Computed values

At the PBEsol level, Co2Zn2Ge (P-3m1, No. 164) shows a K0 of 151 GPa.